{"compound": "3R-silver indium oxide", "method": "DFT (r2SCAN)", "mean electron effective mass [m_e]": 0.31}
{"compound": "keatite (silicon(IV) oxide)", "system": "-4.5% [110] uniaxial strain, lateral dimensions fixed", "method": "DFT (r2SCAN)", "mean electron effective mass [m_e]": 0.54, "lab value": "SiO2 (amorphous): electron mass = 0.5 m_e (film, tunnelling effective mass, thermally grown thin oxide, Fowler-Nordheim tunnelling)"}
{"compound": "Pb2SnSiP4", "space_group": "#82", "method": "r2SCAN+rVV10", "mean electron effective mass [m_e]": 0.32}
{"compound": "V2OH2F2", "space_group": "#15", "method": "optB88-vdW", "mean electron effective mass [m_e]": 2.35}
{"compound": "Ba3GaO4F", "space_group": "I4/mcm", "method": "DFT (r2SCAN)", "remark": "doubtful", "mean electron effective mass [m_e]": 0.43}
{"compound": "Cd2Hf7O16", "space_group": "#148", "method": "DFT (r2SCAN)", "mean electron effective mass [m_e]": 0.53}
{"compound": "Li5PO5", "space_group": "#12", "method": "DFT-LDA", "mean electron effective mass [m_e]": 0.77}
{"compound": "LiAuBr2", "space_group": "R-3m", "method": "DFT (r2SCAN)", "mean electron effective mass [m_e]": 0.43}
{"compound": "C26H18Se2", "space_group": "#2", "system": "under 2 GPa pressure", "method": "MGGAC", "remark": "doubtful", "mean electron effective mass [m_e]": 6.99}
{"compound": "KNaSe", "space_group": "#129", "method": "HLE17", "mean electron effective mass [m_e]": 0.33}
{"compound": "Cs2AuAs", "space_group": "#63", "system": "with the lattice vectors of Cs2AuSb", "method": "hybrid DFT (HSE06)", "mean electron effective mass [m_e]": 0.28}
{"compound": "Be2NiPdO6", "space_group": "#146", "method": "DFT (PBEsol)", "mean electron effective mass [m_e]": 1.55}